Calculated properties

r2SCAN-L gives K2FeRuS6 [R3m] a volume per atom of 22.0 Å^3/atom. GGA-PBEsol predicts that Cd₂Pb₄Te₅Se [C2/m] has a volume per atom of 30.5 Å^3/atom. r²SCAN predicts that Hf₃S [I4̄] has a volume per atom of 18.7 Å^3/atom. r2SCAN+D3(BJ) gives VLiF₆ [C2/m] a volume per atom of 12.3 Å^3/atom. HSE06+D3 gives PdPt₃S₈ [R3̄m] a volume per atom of 19.7 Å^3/atom. SOGGA gives Al₃Cu₄ [R3] a volume per atom of 12.7 Å^3/atom. MEAM (force field) predicts that NiV₈ [I4/mmm] has a volume per atom of 13.3 Å^3/atom. MACE-MPA-0 (machine-learned potential) gives Co₂Ca₂SiN [Immm] a volume per atom of 16.3 Å^3/atom. r²SCAN gives GaInZrSc [P4mm] a volume per atom of 20.3 Å^3/atom. r²SCAN predicts that BaMgAl [P4/nmm] has a volume per atom of 32.5 Å^3/atom. r²SCAN predicts that Al₂InCdSc₂Ag₂ [Cmmm] has a volume per atom of 19.3 Å^3/atom. HSE predicts that NaLiScSbS4 [P2/m] has a volume per atom of 20.2 Å^3/atom.